Simulation summary

Formula, Symmetry, Functional, Result
CsTaAs2, I-42d, r2SCAN+rVV10, density 5.22 g/cm³; cohesive energy 4.16 eV/atom
La5RuS4, I4/m, r2SCAN, formation energy -1.96 eV per atom